DFT results

Task: estimate the r2SCAN meta-GGA result for tetragonal Au2PdIn (I4/mmm).
Answer: density of states within about 0.2 eV of the Fermi level 0.339 states/eV per atom and mean Fermi velocity 10.87 10⁵ m/s

Task: estimate the GGA-PBEsol result for tetragonal Nb6Al2C (I4/mmm).
Answer: density of states within about 0.2 eV of the Fermi level 0.729 states/eV per atom

Q: What does r2SCAN meta-GGA give for hexagonal MnCoP (P-62m)?
A: The density of states within about 0.2 eV of the Fermi level is 0.380 states/eV per atom, the spin polarisation near the Fermi level is -49.01 %, the shear modulus (Hill average) is 110.5 GPa, the Young's modulus (Hill average) is 272.6 GPa, the elastic constant C11 is 327.1 GPa and the elastic constant C12 is 104.2 GPa.

Q: What does HSEsol+SOC give for trigonal Nb4Ta3Mo2 (P-3m1) (remark: doubtful)?
A: The density of states within about 0.2 eV of the Fermi level is 0.847 states/eV per atom.

Q: What does GGA-PBEsol give for hexagonal ZrMnGe (P-62m) (uud state)?
A: The density of states within about 0.2 eV of the Fermi level is 1.021 states/eV per atom, the spin polarisation near the Fermi level is -6.58 %, the largest spin moment on one atom is 2.249 μB and the energy relative to the parallel start is 48.04 meV per Mn atom.

Task: estimate the DFT-LDA result for Rb2HgF6 (Fm-3m) (remark: doubtful: the average over energy may be far from the value at the Fermi level itself, and can even change the other way).
Answer: density of states within about 0.2 eV of the Fermi level 0.947 states/eV per atom

Q: What does r2SCAN-L give for cubic Ta5Ti3 (Im-3m)?
A: The density of states within about 0.2 eV of the Fermi level is 1.808 states/eV per atom.

Q: What does rev-vdW-DF2 give for orthorhombic Ti2Cl3Br3 (Amm2) ((010) plane strained biaxially by -1.5%)?
A: The density of states within about 0.2 eV of the Fermi level is 0.724 states/eV per atom, the energy relative to the unstrained cell is 2.811 meV/atom and the mean in-plane stress, positive in tension is -0.872 GPa.

Q: What does WC give for tetragonal Zr4VC4 (I4/m)?
A: The density of states within about 0.2 eV of the Fermi level is 0.516 states/eV per atom, the spin polarisation near the Fermi level is 9.66 % and the largest spin moment on one atom is 0.427 μB.

Task: estimate the rev-vdW-DF2 result for monoclinic HfSn2S2Te2Se2 (C2/m) (in the unit cell of TiSn2S2Te2Se2).
Answer: density of states within about 0.2 eV of the Fermi level 0.330 states/eV per atom

Q: What does HSE06 hybrid DFT give for TiSiGe (Amm2) (+1.5% biaxial strain in the (010) plane, other dimensions held)?
A: The density of states within about 0.2 eV of the Fermi level is 0.178 states/eV per atom.

Task: estimate the r2SCAN+rVV10 result for an ultrathin sheet of WMo2ReS8 (+2% uniaxial strain along the shortest lattice vector, other dimensions fixed).
Answer: density of states within about 0.2 eV of the Fermi level 0.218 states/eV per atom